Computed values

1. Cd2PtBr8 (space group C2/m): r2SCAN+rVV10 shifted to the HSE06 gap real part of the refractive index at 589 nm with the electric field 26° off the a axis 2.39, index of refraction for b-polarized light (589 nm) 2.70, refractive index (589 nm, 29° from c) 3.07
2. MgCrTeO6 (space group P-31c): HSE06 calculated smallest direct band-gap energy E_g,dir 1.21 eV